Compound  Space group  Case  Theory  Result  measured
lead monosulfide  Amm2, orthorhombic  +0.5% equibiaxial strain in (001)  HSE06  lattice constant a 4.138 Å; b 11.23 Å; c-axis length 8.558 Å; mass per unit volume 5.995 g/cm^3; average distance from each atom to its closest neighbor 2.737 Å; minimum first-shell coordination distance d_min of Pb 2.731 Å  unstrained PbS (cubic, Fm-3m): density 7.6 g/cm³ (298 K)
O2 Pb2 Se2 Zr1  I4/mmm, tetragonal  +3% [110] uniaxial strain  HSE06  lattice constant a 4.246 Å; c-axis length 16.11 Å; mass per unit volume 7.958 g/cm^3; average distance from each atom to its closest neighbor 2.558 Å; minimum first-shell coordination distance d_min of Pb 3.011 Å; maximum first-shell bond length around lead 3.146 Å  -